Crystal, Symmetry, System, Method, Defect formation energy [eV]
Ba₂AuO₂Br, R3̄m, "neutral Au-on-Br antisite defect, 24-atom cell, from the pure elements", DFT-r2SCAN, 3.58